Formula  Space group  Case  Functional  Result
KFe2Se3  Cmcm  double counting: fixed, kelvin: 600  PBEsol+DMFT at 600 K with a fixed double counting, paramagnetic  lasting local moment by DMFT 2.30 μB; instantaneous local moment by DMFT 2.71 μB
MnV11N6H2  Cm  double counting: following, bands: r2scan, kelvin: 600  r2SCAN+DMFT at 600 K, paramagnetic  lasting local moment by DMFT 1.39 μB
FeTe$_{2}$  Pa-3  double counting: fixed, bands: r2scan, kelvin: 600  r2SCAN+DMFT at 600 K with a fixed double counting, paramagnetic  lasting local moment by DMFT 0.00 μB; instantaneous local moment by DMFT 1.31 μB